Calculated properties

| formula | symmetry | method | remark | energy relative to the Pm-3 order [meV/atom] |
|---|---|---|---|---|
| trigonal Nb₆PdGa | P3̄, #147 | SCAN+rVV10 | doubtful: it includes the strain energy of another functional's geometry | -25.61 |
| V6NiP | P-3 | HSE06 | doubtful: it includes the strain energy of another functional's geometry | -7.477 |